Computed values

formula, case, functional, remark, result
amorphous form of InGaZnO4, "Zn atom (bonded to 4 O; 3.77 Å from the defect) at interstitial H (charge +1; as a hydroxyl; nearest metals Zn at 2.4 Å, In at 2.7 Å, In at 2.9 Å, Zn at 2.9 Å and In at 2.9 Å)", LAK on r2SCAN geometries, such values missed their lab check; a learned potential made the glass; includes a lasting rearrangement of the glass, ⁶⁷Zn quadrupolar coupling constant C_Q 26.9 MHz
"HNMe2 adsorbed on fluorinated monoclinic HfO2(001), with 7.6 bridging F per nm²", "coverage 0.95 per nm², intact", rev-vdW-DF2//r2SCAN+rVV10, "not checked against measurements; one of several forms of this termination; the surface is metastable, as it has a lower form", adsorption energy (negative if bound) -1.59 eV